DFT results

According to r²SCAN+rVV10, AgAlO2(10-10) on a MgO(100) substrate has a work per unit area to separate the interface into two free surfaces of 0.706 J/m2, a minimum atom–atom distance between film and substrate of 2.22 Å and an interface dipole potential of 0.00925 eV.

At the r²SCAN+rVV10 level, SrH2(100) on a Ge(110) substrate, fit 2 shows a work per unit area to separate the interface into two free surfaces of 1.28 J/m2, a minimum atom–atom distance between film and substrate of 1.60 Å and an interface dipole potential of -0.721 eV.

At the r²SCAN+rVV10 level, RuAl(100) on a Ba2PCl(10-14) substrate (remark: this method failed a lab check: work of separation) shows a work per unit area to separate the interface into two free surfaces of 2.30 J/m2.

According to r²SCAN+rVV10, tetragonal ZrO2(100) on a PbS(110) substrate, fit 2 has a work per unit area to separate the interface into two free surfaces of 0.757 J/m2, a minimum atom–atom distance between film and substrate of 2.31 Å and an interface dipole potential of -0.344 eV.